Simulation summary

At the transition-state theory on rev-vdW-DF2//r2SCAN+rVV10 (no better than guessing on published processes) level, the initial uptake of tetrakis(dimethylamido)molybdenum with no inhibitor on pair of bare Co(0001) and, as its reference, amorphous SiO2 with 4.1 OH/nm² (precursor pressure of 10 Pa) (remark: this method missed its lab check on sticking probabilities; first steps on ideal surfaces, not a film's selectivity; one patch of a glass that a learned potential made; the slab has a lower form; this approach missed its lab check on selectivity; uptake on Co(0001) may be too high; uptake on SiO2 may be too high) shows a log10 of the uptake rate on Co(0001) over that on SiO2 (150 °C) of 0.0, a log10 of the uptake rate on Co(0001) over that on SiO2 (250 °C) of 0.0 and a log10 of the uptake rate on Co(0001) over that on SiO2 (350 °C) of 0.0.